Q: What does DFT (r2SCAN) give for Re at the Σ7 symmetric tilt grain boundary of bcc Mo with boundary plane (321) and tilt axis [-111] (substituted for the most compressed Mo atom, one solute atom per 0.93 nm² of grain boundary) (remark: this method missed its lab check)?
A: The solute binding energy relative to a substitutional site in bulk Mo, negative if bound is -0.36 eV.